When LaScTeO6 in P-31c is calculated with DFT (r2SCAN), the lattice thermal conductivity along the most conductive direction at 300 K (BTE, r2SCAN) is 6.16 W/(m·K). We ran DFT (r2SCAN) on trirutile Cr$_2$WO$_6$ (temperature: 300, grain: 50) (remark: without scattering by spins) and found that its lattice thermal conductivity along the most conductive direction at 300 K (BTE, r2SCAN) is 24.44 W/(m·K), its Tr(κ$_L$)/3 of the isotopically pure material at 300 K (BTE, r2SCAN functional) is 24.16 W/(m·K), its κ$_{ph}$,a (300 K, r2SCAN BTE) is 23.59 W/(m·K), its b-axis κ$_l$ at T = 300 K obtained by solving the BTE with the r²SCAN functional is 23.59 W/(m·K) and its r2SCAN BTE lattice thermal conductivity along c at 300 K is 24.44 W/(m·K).